DFT results

- (2×1) Si(100) with Cl on every dimer atom, one each, etch step (*Si)SiCl3 + Br(g) → *Si• + SiBrCl3(g) (Br• breaking the last Si-Si back bond; once the site has reacted with 2 Cl2), 1.18 nm² cell: r2SCAN+rVV10 (remark: includes the strain of a crowded layer) Si-Br distance at the transition state (a bond that the reaction forms) 2.98 Å, Si-Si distance at the transition state (a bond that the reaction breaks) 2.66 Å, lower bound on the transition state's imaginary frequency 271 cm-1